Compound  Functional  Log10 of the holes per cm³  Acceptor level [eV]  Log10 of the compensating charge per cm³  Supersaturation [eV]
4H-SiC grown at T = 1500 °C with anion share 1 and doped with B to 10^18.5 cm^-3  Ours   (r2SCAN)  17.79  0.165  12.88  -0.175